First-principles data

Formula, Space group, System, Functional, Result
BaPt2Al2(100), P4/nmm, 8.9 Å slab, r²SCAN+SOC, work function 3.31 eV
FrRhF6, R-3, -, PBEsol, lowest q = 0 optical phonon frequency ν_opt (minus sign if imaginary) 42.94 cm^-1